Calculated properties

| Formula | Case | Functional | C$_{Q}$(¹¹⁵In) [MHz] | Voronoi atomic spin population ρ [electrons] |
|---|---|---|---|---|
| c-In$_{2}$O$_{3}$ | defect pair of an oxygen self-interstitial and substitutional molybdenum on the indium site, charge 0, spin 1/2, on the In site with 6 O at a mean 2.19 Å, about C1 symmetry, nucleus: In with 6 O at 2.13 to 2.24 Å, 3.42 Å from the atom with the most spin | DD-PBE0 on HSE06 geometries | 128 | 0.007 |